Calculated properties

Crystal, Symmetry, Theory, Result
Sr3Cu2Sn7, Cmmm, r2SCAN meta-GGA, distance between the nearest copper and tin atoms 2.58 angstrom; distance between the nearest strontium and tin atoms 3.34 angstrom
RbCeAuSe3, Cmcm, r²SCAN with spin–orbit coupling, SOC-corrected r2SCAN band gap 0.58 eV
Ca₂Rh₂O₇, Fd3̄m, r2SCAN meta-GGA, plasma energy 1.50 eV; root-mean-square Fermi velocity 1.45 ×10⁵ m/s; ρ_0λ product 35.1 ×10⁻¹⁶ Ω m²; spin polarization of the current -100 %
Ti₈MnAl₂, Immm, r2SCAN meta-GGA, ρ × λ (worst axis) 88.0 ×10⁻¹⁶ Ω m²
Y3Al4Si6, P-3m1, r2SCAN meta-GGA, elastic constant C11 144 GPa; elastic constant C12 67.4 GPa; elastic constant C13 51.9 GPa; elastic constant C33 134 GPa; elastic constant C44 55.0 GPa; elastic constant C14 12.6 GPa
AgZrF₅, Immm, r2SCAN meta-GGA, valence-band separation E_v1 − E_v2 0.27 eV
Rb₂GdYS₄, P3̄m1, r²SCAN+rVV10, atomic volume 27 A^3/atom
Sc6Pd5Bi, Immm, r2SCAN meta-GGA, compression modulus 104 GPa